Simulation summary

Task: estimate the r²SCAN+rVV10 result for orthorhombic MgAlAsTe (space group #29).
Answer: net magnetic moment μ 0.00 μB/atom

Q: What does DFT (LDA) give for monoclinic Ti$_{2}$BC (space group #12)?
A: The density ρ is 4.79 g/cm3, the energy above the convex hull of competing phases is 27 meV atom⁻¹ and the DOS at E$_{F}$ is 0.29 per eV per atom.

Q: What does DFT-r2SCAN give for a copper interstitial in tetragonal indium mononitride (space group #136) (remark: may include the filling of a band)?
A: The E$_{bind}$ (single Cu interstitial) is -1.88 eV.

Task: estimate the DFT-r2SCAN result for the (101) surface of In2P3N7 (space group P-421m).
Answer: surface energy σ 1.33 J/m2

Task: estimate the DD-RSH-CAM with spin-orbit coupling result for SrAgTeF (space group P4/nmm).
Answer: theoretical band gap 2.60 eV

Task: estimate the r²SCAN+rVV10 result for Heusler Ru$_{2}$HfSn (space group #225).
Answer: elastic shear modulus 127 GPa and E 320 GPa

Task: estimate the DFT-HSE06 result for triclinic AgSc$_{15}$O$_{16}$(SeO$_{3}$)$_{8}$ (space group #1).
Answer: theoretical band gap 2.12 eV

Task: estimate the DFT-r2SCAN result for the (131) surface of ScNb5C6 (space group C2/m).
Answer: surface energy σ 1.56 J/m2

Q: What does DFT-r2SCAN give for the (3-10) surface of CsBaSr2Mg7Al9N16 (space group P1)?
A: The surface energy σ is 1.19 J/m2.

Task: estimate the DFT-r2SCAN result for triclinic BaCa$_{2}$(O$_{2}$)$_{3}$ (space group #2).
Answer: E$_{f}$ -2.09 eV/atom

Task: estimate the DFT-HSE06 result for YTeBr (space group Pnma).
Answer: theoretical minimum direct energy gap 2.87 eV

Q: What does DFT-r2SCAN give for Be11PtSe12 (space group Fdd2)?
A: The mean atomic volume is 24.1 Å³ per atom.

Task: estimate the DFT-r2SCAN result for orthorhombic CaLaGe$_{3}$(170) surface (space group #63).
Answer: surface energy σ 0.63 J/m2

Task: estimate the DFT-r2SCAN result for orthorhombic Hf$_{12}$Re$_{3}$Os$_{6}$Ag$_{5}$ (space group #65).
Answer: compression modulus 190 GPa

Q: What does DFT-r2SCAN give for hexagonal calcium metaborate (space group #173)?
A: The E$_{f}$ is -2.89 eV/atom.
Experimentally, CaB2O4 (orthorhombic) has a formation enthalpy of -2077 kJ/mol (298 K).

Task: estimate the DFT-r2SCAN result for orthorhombic hafnium digermanide (space group #59).
Answer: compression modulus 118 GPa

Q: What does HSE06, of the electrons alone, at long wavelengths give for monoclinic Y$_{2}$CoMnO$_{6}$ (space group #14)?
A: The refractive index is 2.298 and the birefringence is 0.058.

Task: estimate the r²SCAN+rVV10 result for the neutral cadmium vacancy in orthorhombic CdBeTe$_{2}$ (space group #33) (μ_Cd at the Cd-rich limit).
Answer: formation energy 2.73 eV

Task: estimate the DFT-r2SCAN result for monoclinic Sr$_{5}$LaAlHf$_{3}$Ge$_{2}$O$_{18}$ (space group #11).
Answer: density ρ 7.09 g/cm3, energy above the convex hull of competing phases 19 meV atom⁻¹ and cohesive energy of the solid 6.40 eV/atom

Task: estimate the DFT-r2SCAN result for tetragonal NiRu$_{4}$Al$_{5}$ (space group #83).
Answer: compression modulus 209 GPa

Task: estimate the r²SCAN+rVV10 result for the (001) surface of Rb3BAs2 (space group Immm).
Answer: ionisation energy 2.18 eV

Q: What does DFT-r2SCAN give for tetragonal Sc$_{3}$S$_{4}$(100) surface (space group #139)?
A: The workfunction is 3.71 eV.

Q: What does DFT-r2SCAN give for trigonal U$_{4}$Zr$_{5}$C$_{9}$ (space group #164)?
A: The elastic shear modulus is 123 GPa and the E is 299 GPa.

Q: What does r²SCAN+rVV10 give for monoclinic Ac$_{2}$MgHfTe$_{6}$(010) surface (space group #14)?
A: The surface energy σ is 0.56 J/m2.